DFT results

According to r2SCAN with spin-orbit coupling, by independent particles and with the shift to HSE06's gap, at long wavelengths, B3 S6 Sb1 [P1̄] (gap: HSE06, wavelength: 589, thickness: 500) has a n(0) (IPA, with SOC) of 2.25 and a static birefringence Δn (IPA, with SOC) of 0.505.
At the r2SCAN with spin-orbit coupling, by independent particles and with the shift to HSE06's gap, at long wavelengths level, Bi2 O12 Sb1 Sc3 [P2/c] (gap: HSE06, wavelength: 589, thickness: 500) shows a n(0) (IPA, with SOC) of 2.13 and a static birefringence Δn (IPA, with SOC) of 0.071.
At the r2SCAN with spin-orbit coupling, by independent particles and with the shift to G0W0's gap, at long wavelengths level, Bi2 Br10 Ca1 Cd1 I2 Mg1 [C2] (gap: G0W0, wavelength: 589, thickness: 500) shows a n(0) (IPA, with SOC) of 2.06 and a static birefringence Δn (IPA, with SOC) of 0.107.